DFT results

At the DFT (r2SCAN) level, CrPtPd6 (P4/mmm) shows a magnetization M of 0.28 μB/atom.
According to hybrid DFT (HSE06), Co2ZnGa (I4/mmm) has a magnetization M of 0.00 μB/atom.
At the DFT (PBEsol) level, MnF$_{3}$ (Pm$\bar{3}$m, No. 221) (spins alternating (111) planes) shows a magnetization M of 0.00 μB/atom.
At the DFT-LDA level, Be$_{5}$Fe (F$\bar{4}$3m, No. 216) (-1.5% uniaxial strain along [001]) shows a magnetization M of 0.19 μB/atom.